## UNi2P2 (I4/mmm), neutral P-on-Ni antisite, 25-atom cell, from the pure elements
DFT-PBEsol results
defect formation enthalpy ΔHf: 1.73 eV

## Pt4S3Te5 (P3m1), neutral S vacancy (site 2 of 3), 36-atom cell, from the pure elements
r2SCAN+D3(BJ) results
defect formation enthalpy ΔHf: 1.68 eV

## Tl₃CoCl₅ (I4/mcm, #140), neutral Tl vacancy defect (10-fold site), 36-atom supercell, referenced to the pure elements
hybrid DFT (HSE06) results
remark: doubtful: it includes the strain energy of another functional's geometry
defect formation enthalpy ΔHf: 3.08 eV

## LiSb₃O₈ (P2₁/c, #14), neutral O vacancy defect (site 1 of 4), 48-atom supercell, referenced to the pure elements
DFT (r2SCAN) results
defect formation enthalpy ΔHf: 3.49 eV

## GeSi₄C₂ (Cm, #8), neutral Si vacancy defect (site 7 of 8), 42-atom supercell, referenced to the pure elements
optB88-vdW results
remark: doubtful: it includes the strain energy of another functional's geometry
defect formation enthalpy ΔHf: 1.28 eV

## La2PTe (R3m), neutral P vacancy, 28-atom cell, from the pure elements
hybrid DFT (HSE06) results
remark: doubtful: it includes the strain energy of another functional's geometry
defect formation enthalpy ΔHf: 4.28 eV

## Pb₃Ti₂SnO₉ (Pmm2, #25), neutral Ti vacancy defect, 30-atom supercell, referenced to the pure elements
r2SCAN+rVV10 results
remark: doubtful: it includes the strain energy of another functional's geometry
defect formation enthalpy ΔHf: 14.23 eV

## W₃VS₅Se₃ (P3m1, #156), neutral H in an interstitial position, 36-atom supercell, referenced to the pure elements
DFT (r2SCAN) results
remark: doubtful: it includes the strain energy of another functional's geometry
defect formation enthalpy ΔHf: 0.16 eV